Calculations on the (1 0 0) face of Rh$_2$CoSn [I4/mmm] (film 4.0 angstroms in thickness) with PBEsol+SOC yield an average DOS within approximately ±0.2 eV of the Fermi level of 1.247 states/eV per atom, a largest on-site spin moment of 1.846 μ_B and a maximum magnitude of the site-projected orbital moment of 0.078 μ_B. With HSE06, we obtain for ordered Hf$_{0.5}$Ti$_{0.5}$Ag$_5$ [I4/mmm] a volume per atom of 18.0 A^3/atom. Calculations on a (110) film of TaNbVW (about 11 Å thick, with Hf for the outermost Nb) with HSE12s yield an average DOS within approximately ±0.2 eV of the Fermi level of 1.077 states/eV per atom. Calculations on ordered Hf$_{0.5}$Zr$_{0.5}$Ta$_2$AlC$_4$ [P1] with LDA (remark: doubtful: it includes the strain energy of another functional's geometry) yield a formation enthalpy of -0.53 eV per atom.